BiAlO3 in R-3 (on the lattice of BiGaO3) was studied in HSE06+D3(BJ) (remark: without LO-TO splitting), where its maximum zone-center phonon frequency (no LO-TO splitting) equals 726 cm^-1.

K3AgBr2 (potassium silver bromide) in I4/mmm, #139 was studied in PBEsol, where its Debye temperature (elastic) equals 147.8 K.